DFT results

At the GGA-PBEsol level, ZrNaRb2OF5 in I4mm, tetragonal shows an electron effective mass of 5.38 m_0.
According to r²SCAN, Rb2AgCoCl6 in P-3m1 has an electron effective mass of 1.95 m_0.
According to r²SCAN, CdPb4SeSTe3 in Cm, monoclinic has an electron effective mass of 0.18 m_0.
At the r²SCAN level, In3HgZn2P3S3 in Cm, monoclinic shows an electron effective mass of 0.12 m_0.
At the MS1 level, arsenic triselenide in P-3m1, trigonal shows an electron effective mass of 0.14 m_0. As measured, As2Se3 (phase not stated) has an electron mass of 0.36 m_e.
At the GGA-PBEsol level, ZnCdMgSe3 in P3m1, trigonal shows an electron effective mass of 0.10 m_0.
At the PBEsol+D3 level, ordered CaSe0.8Te0.2 in I4/m, tetragonal (remark: doubtful) shows an electron effective mass of 0.37 m_0.
According to TASK, Rb5H3Cl2 in C2/m, monoclinic (remark: doubtful) has an electron effective mass of 0.79 m_0.
According to r²SCAN, Au2SrSiSe4 in I222, orthorhombic has an electron effective mass of 0.27 m_0.
According to vdW-DF-C09, Mn2GeBr6 in C2/m, monoclinic (remark: doubtful: differences from other cells or methods may come from unequal k-meshes, smearings or other settings) has an electron effective mass of 1.66 m_0.
At the HSE12 level, Sn2SiGeS4Se4 in P-1, triclinic shows an electron effective mass of 0.47 m_0.
According to GGA-PBEsol, Cd2Pb3S5 in C2/m, monoclinic has an electron effective mass of 0.29 m_0.